DFT results

formula  space group  case  functional  remark  electronic density of states near the Fermi level (within about 0.4 eV) [states/eV per atom]
Cu₄AuSi  No. 12  neutral Si vacancy (VSi), 24-atom cell  DFT-HSE06  doubtful  0.223
NiCrSrP₂  No. 119  -  v2-sregTM  -  0.649
dinickel boride  No. 140  Ag on the Ni site (AgNi), 1 in 16  DFT (LDA)  -  0.610
W4Ge3Si5  Amm2  As substituting for Si (next to 3 Ge, 2 Si and 5 W), 1 in 15  rev-vdW-DF2  -  0.195
WTa  No. 2  -  DFT-HSE06  -  0.605
MoZrSi  No. 62  Au on the Mo site (AuMo), 25% Au  WC  -  0.559
VTi₇Si₈  No. 47  Hf on the Ti site (Hf_Ti) (site 5 of 5), 14.3% Hf  optB86b-vdW  -  0.624
Ga₂Pd₄ScMg  No. 123  Cu on the Pd site (CuPd), 1 in 16  DFT-r2SCAN  -  0.420